According to r2SCAN+rVV10, Na2TiSnCl8 [P2/m] has a V/N of 25.3 Å3/atom.
At the r²SCAN level, Ni$_2$Pt$_6$Sn [C2/m] shows a Bader volume averaged over Ni sites of 10.4 Å^3, a Bader volume averaged over Pt sites of 16.6 Å^3 and a Bader volume averaged over Sn sites of 13.4 Å^3.
At the r²SCAN level, Na3Ta2NbN6 [C2/m] shows an energy above the hull (EAH) of 5 meV/atom, a cohesive energy of 5.60 eV atom⁻¹, a density of 7.07 g/cm^3 and a formation enthalpy with spin-orbit coupling of -1.070 eV atom⁻¹.
At the r²SCAN level, BaGeWO$_6$ [P$\bar{3}$1c] shows a ΔE(VB1–VB2) of 0.14 eV.
According to r2SCAN+rVV10, C$_{18}$H$_{26}$N$_2$O$_{14}$S$_2$ [P$\bar{1}$] has a CBM effective mass of 10.00 m_0.
At the r²SCAN level, TmNiIn [P-62m] shows a ⟨ε$_2$^inter⟩ (800–2500 nm) of 28.
According to r2SCAN+U, Zn$_2$VO$_4$ [P4$_1$22] has an effective mass of electrons in the (001) plane of 26 m_0 and an electron effective mass along c of 38 m_0.
At the r²SCAN level, K3Si(NO3)F6 [P63/mmc] shows a ΔE(VB1–VB2) of 0.00 eV.
According to r2SCAN+rVV10 shifted to the HSE06 gap, C$_{22}$H$_{20}$N$_2$O$_{18}$U$_2$ [P$\bar{1}$] has a direct absorption edge (α = 1 μm⁻¹) of 3.35 eV, a calculated E$_{onset}$ − E$_g$ of 0.06 eV, a direct absorption edge (α = 10 μm⁻¹) of 3.97 eV, a direct contribution to the absorption coefficient at 589 nm of 0.00 per μm and an ideal solar cell efficiency η (thickness L = 0.5 μm, direct absorption) of 1.8 %.
According to r2SCAN+rVV10, RbGeI$_2$Br [Cm] has a DOS effective mass m$_d$* of the conduction band of 0.31 m_0, a 300 K effective density of conduction-band states N$_C$ of 4.3e+18 cm⁻³, an energy of the next conduction band above the lowest one of 0.09 eV, a hole effective mass m$_p$* of 0.098 m_0, a m$_h$* (DOS) of 0.098 m_0 and a 300 K effective density of valence-band states N$_V$ of 7.7e+17 cm⁻³.
At the r2SCAN shifted to the HSE06 gap level, CaScO(AsO$_4$) [C2/c] shows a refractive index at 589 nm for light polarized almost perpendicular to the bc plane of 1.77, a refractive index n$_b$ at 589 nm of 1.84 and a principal index of refraction at λ = 589 nm with vibration direction 4° from c of 1.90.
According to r²SCAN, Zr2AuGa [P4/mmm] has a 11 component of the elastic stiffness tensor in Voigt notation of 130 GPa, a 12 component of the elastic stiffness tensor in Voigt notation of 129 GPa, a 13 component of the elastic stiffness tensor in Voigt notation of 109 GPa, a 33 component of the elastic stiffness tensor in Voigt notation of 191 GPa, a 44 component of the elastic stiffness tensor in Voigt notation of 82.4 GPa and a 66 component of the elastic stiffness tensor in Voigt notation of 37.7 GPa.
At the r2SCAN+rVV10 level, CsHgTe$_2$ [Cccm] shows an enthalpy of formation of -0.56 eV atom⁻¹.
According to r2SCAN shifted to the HSE06 gap, Cs$_3$K$_2$NpO$_6$ [C2/m] has a direct absorption edge (α = 1 μm⁻¹) of 4.27 eV, a calculated E$_{onset}$ − E$_g$ of 0.99 eV, a direct absorption edge (α = 10 μm⁻¹) of 4.43 eV, a direct contribution to the absorption coefficient at 589 nm of 0.00 per μm and an ideal solar cell efficiency η (thickness L = 0.5 μm, direct absorption) of 0.2 %.
According to HSE06, Ba$_2$ScF$_8$ [C2/m] has a calculated minimum direct band gap of 2.08 eV.
At the r2SCAN+rVV10 level, C$_{12}$H$_8$Br$_2$MnN$_4$ [Pnnm] shows an electron effective mass along c of 1.6 m_0, an electron effective mass m$_e$* along the a direction of 6.7 m_0 and an electron effective mass along [010] of 31 m_0.